Task: estimate the r²SCAN result for the (01-18) surface of Zr4C3N (R-3m).
Answer: surface energy per unit area 1.66 J m⁻²

Task: estimate the r2SCAN+rVV10 result for In3Tb10Sb3 (P-62m).
Answer: cell volume per atom 28.2 Å^3/atom

Q: What does HSEsol give for rock-salt PbTe (Fm-3m)?
A: The theoretical Eg is 1.03 eV.
As measured, PbTe (Fm-3m) has a band gap of 0.29 eV (cubic, 300 K).

Task: estimate the r2SCAN+rVV10 result for a ZrGeTe4(010) slab (Cmc21).
Answer: ionization potential (IP) 4.89 eV

Q: What does r²SCAN give for a WGeAs(001) slab (C2/m)?
A: The surface energy per unit area is 1.56 J m⁻².

Q: What does r²SCAN give for cubic TiPbO3 (Pm-3m)?
A: The magnetic moment per atom is 0.00 μB/atom.

Q: What does r²SCAN give for NaBi3O4Br2 (Cmcm)?
A: The crystal density is 7.36 g/cm3, the decomposition energy (negative if stable) is -32 meV/atom and the cohesive energy per atom is 3.61 eV/atom.

Task: estimate the r²SCAN result for the (10-11) surface of Sc2(SeO3)3 (P63/m).
Answer: ionization potential (IP) 7.06 eV

Task: estimate the r²SCAN result for tetragonal SnSrO3 (I4/mcm).
Answer: theoretical Eg 2.52 eV
Experiment gives SnSrO3 (Pnma) a band gap of 4.0 eV (approximate value).

Q: What does RPBE give for a Co4Fe3(110) slab (I4/mmm)?
A: The DFT-RPBE adsorption energy Ead of molecularly adsorbed H2O is -0.21 eV.

Q: What does r²SCAN give for Dy6RuCd5 (Cmmm)?
A: The cell volume per atom is 24.4 Å^3/atom.

Q: What does r²SCAN give for NiZrGe2 (P4/nmm)?
A: The E_f is -0.59 eV/atom.

Q: What does a search for surface states (r2SCAN) give for VSrTlO4 (P212121)?
A: The surface band gap (semilocal DFT) is 3.33 eV.

Task: estimate the r2SCAN+rVV10 result for SiNF (Pmn21).
Answer: E_f -2.21 eV/atom

Task: estimate the r²SCAN result for a GaZr2N(10-10) slab (P63/mmc) (remark: on (10−10), with the saddle 1.16 eV below the gas).
Answer: dissociative adsorption barrier of gas-phase CO2 (r2SCAN) 0.00 eV

Task: estimate the r2SCAN+U result for Cu4SrF12 (Immm).
Answer: cell volume per atom 13.1 Å^3/atom

Q: What does r²SCAN give for an InAg3Ba4(001) slab (Pmm2)?
A: The Ead (intact NH3, r2SCAN) is -0.53 eV.

Q: What does r²SCAN give for a BiAsO4(011) slab (P21/c)?
A: The surface energy per unit area is 0.43 J m⁻².

Q: What does an optimally tuned hybrid (PBE-based, with a spin-orbit correction) give for V2Mg2SrO8 (I41cd)?
A: The theoretical difference between the minimum direct gap and the fundamental gap with the optimally tuned hybrid functional is 0.07 eV.

Task: estimate the r2SCAN+rVV10 result for a Pt2LaGe2(112) slab (P4/nmm).
Answer: surface energy per unit area 1.30 J m⁻²

Task: estimate the r2SCAN+U result for a neutral oxygen monovacancy in NiSnB2O6 (R-3) (O-rich).
Answer: E_f 5.73 eV

Task: estimate the r²SCAN result for AlBa3N3 (P63/m).
Answer: E_f -0.87 eV/atom

Q: What does r²SCAN give for the (110) surface of BaAg2Te2 (Pnma)?
A: The surface energy per unit area is 0.43 J m⁻².

Q: What does r²SCAN give for Hf48Mg15GeN16 (Fmm2)?
A: The magnetic moment per atom is 0.00 μB/atom.